Calculated properties

crystal & system & functional & remark & quadrupole coupling C_Q of ⁷¹Ga [MHz] & field-gradient asymmetry η \\
\hline
low-density amorphous structure of InGaZnO4 at 5.24 grams per cubic centimetre & Ga atom (bonded to 3 O and 1 H; to 4 O without the defect; 1.90 Å from the defect) at an O vacancy holding two H (charge +2; as one H on metal and a hydroxyl; the missing O was bonded to 2 Ga and 1 Zn; nearest metals Ga at 1.7 Å, Ga at 1.9 Å, In at 4.0 Å, Ga at 4.0 Å and Zn at 4.2 Å) & DFT-r2SCAN & such values missed their lab check; a learned potential made the glass & 39.1 & 0.15 \\